tetragonal GaScY2 (P4/mmm) by r²SCAN => first-neighbor distance r(Y–Ga) 3.09 Å, first-neighbor distance r(Y–Sc) 3.46 Å
orthorhombic GaInAuCa (Amm2) by r²SCAN => first-neighbor distance r(Au–Ga) 2.72 Å, first-neighbor distance r(Au–In) 2.82 Å, first-neighbor distance r(Ca–Au) 2.97 Å
CsCmTe2 (R-3m) by r²SCAN+rVV10 => Cm–Te nearest-neighbor distance 3.15 Å, first-neighbor distance r(Cs–Te) 3.79 Å
monoclinic BaO4 (C2) by r²SCAN => NN O–O separation 1.32 Å, first-neighbor distance r(Ba–O) 2.78 Å
monoclinic YbCs2F5 (C2/m) by r²SCAN => first-neighbor distance r(Yb–F) 2.10 Å, first-neighbor distance r(Cs–F) 2.98 Å
triclinic C10H12N2O7 (P1) by r²SCAN+rVV10 => first-neighbor distance r(H–O) 0.98 Å, first-neighbor distance r(H–N) 1.03 Å, first-neighbor distance r(C–H) 1.08 Å, first-neighbor distance r(C–O) 1.22 Å, first-neighbor distance r(C–N) 1.33 Å, NN C–C separation 1.39 Å
orthorhombic Bi2GaRbCs2 (Ibam) by r²SCAN+rVV10 => first-neighbor distance r(Ga–Bi) 2.85 Å, first-neighbor distance r(Rb–Bi) 3.67 Å, first-neighbor distance r(Cs–Bi) 3.73 Å
triclinic K2AuHF6 (P-1) by r²SCAN => first-neighbor distance r(H–F) 1.14 Å, first-neighbor distance r(Au–F) 1.93 Å, first-neighbor distance r(K–F) 2.58 Å
orthorhombic In3Pt2ScY2 (Amm2) by r²SCAN => first-neighbor distance r(Sc–Pt) 2.81 Å, first-neighbor distance r(Pt–In) 2.93 Å, first-neighbor distance r(Y–Pt) 2.93 Å
monoclinic C15H8F3NO2 (Cc) by r²SCAN+rVV10 => first-neighbor distance r(C–H) 1.08 Å, first-neighbor distance r(C–O) 1.21 Å, first-neighbor distance r(C–F) 1.35 Å, NN C–C separation 1.38 Å, first-neighbor distance r(C–N) 1.40 Å
Sr2Pd3Sb2 (C2/m) by r²SCAN => first-neighbor distance r(Pd–Sb) 2.68 Å, NN Pd–Pd separation 2.83 Å, first-neighbor distance r(Sr–Pd) 3.25 Å
trigonal Mn2CuRbCl8 (P-3) by r²SCAN+U+rVV10 => first-neighbor distance r(Mn–Cl) 2.28 Å, first-neighbor distance r(Cu–Cl) 2.36 Å, first-neighbor distance r(Rb–Cl) 3.51 Å
Na3U2PuS6 (C2/m) by r²SCAN => first-neighbor distance r(U–S) 2.81 Å, first-neighbor distance r(Pu–S) 2.83 Å, first-neighbor distance r(Na–S) 2.93 Å
orthorhombic VNiTe2 (Cmce) by r²SCAN+rVV10 => first-neighbor distance r(Ni–Te) 2.49 Å, first-neighbor distance r(Ni–V) 2.59 Å
monoclinic CmPN2 (C2/c) by r²SCAN => first-neighbor distance r(P–N) 1.60 Å, Cm–N nearest-neighbor distance 2.44 Å
monoclinic IrCuCa2O6 (C2/m) by r²SCAN => first-neighbor distance r(Ir–O) 1.91 Å, first-neighbor distance r(Cu–O) 1.94 Å, first-neighbor distance r(Ca–O) 2.26 Å
monoclinic TmKCl4 (C2/c) by r²SCAN+rVV10 => first-neighbor distance r(Tm–Cl) 2.52 Å, first-neighbor distance r(K–Cl) 3.12 Å
monoclinic GaZn11Zr (C2/m) by r²SCAN => NN Zn–Zn separation 2.51 Å, first-neighbor distance r(Zn–Ga) 2.55 Å, first-neighbor distance r(Zr–Zn) 3.03 Å
hexagonal GaAuMn4C2 (P-6m2) by r²SCAN => first-neighbor distance r(Mn–C) 1.99 Å, first-neighbor distance r(Mn–Ga) 2.66 Å, first-neighbor distance r(Mn–Au) 2.79 Å
orthorhombic RuCoCr2 (Immm) by r²SCAN => first-neighbor distance r(Co–Ru) 2.54 Å, NN Cr–Cr separation 2.54 Å
monoclinic MoMg2Na3O6 (C2/m) by r²SCAN+U => first-neighbor distance r(Mo–O) 1.93 Å, first-neighbor distance r(Mg–O) 2.09 Å, first-neighbor distance r(Na–O) 2.33 Å
triclinic OsY6I10 (P-1) by r²SCAN+rVV10 => first-neighbor distance r(Y–Os) 2.55 Å, first-neighbor distance r(Y–I) 2.99 Å
tetragonal LaSbO (I4/mmm) by r²SCAN => first-neighbor distance r(La–O) 2.43 Å, NN Sb–Sb separation 3.04 Å
trigonal Zn2LiK3H8 (P-3m1) by r²SCAN => first-neighbor distance r(Zn–H) 1.60 Å, first-neighbor distance r(Li–H) 2.10 Å, first-neighbor distance r(K–H) 2.61 Å
tetragonal Zn5AgZr4 (P4/mmm) by r²SCAN => first-neighbor distance r(Ag–Zn) 2.74 Å, first-neighbor distance r(Zr–Zn) 2.86 Å
orthorhombic CsP7 (Pbcm) by r²SCAN+rVV10 => NN P–P separation 2.14 Å, first-neighbor distance r(Cs–P) 3.60 Å
LaMnCuP2 (I-4m2) by r²SCAN => first-neighbor distance r(Cu–P) 2.38 Å, first-neighbor distance r(Mn–P) 2.38 Å, first-neighbor distance r(La–P) 3.18 Å
monoclinic In8Pt3La3 (C2/m) by r²SCAN => first-neighbor distance r(Pt–In) 2.68 Å, first-neighbor distance r(La–In) 3.29 Å
Co4Ni (I4/m) by r²SCAN => NN Co–Co separation 2.46 Å, first-neighbor distance r(Co–Ni) 2.47 Å
orthorhombic RhFeZnO4 (Imma) by r²SCAN+U => first-neighbor distance r(Zn–O) 1.96 Å, first-neighbor distance r(Fe–O) 2.03 Å, first-neighbor distance r(Rh–O) 2.05 Å
Y5AlSn2 (I4/mcm) by r²SCAN => first-neighbor distance r(Y–Sn) 3.08 Å, first-neighbor distance r(Y–Al) 3.33 Å
tetragonal Cs3O3N (I4cm) by r²SCAN => first-neighbor distance r(N–O) 1.26 Å, first-neighbor distance r(Cs–O) 2.74 Å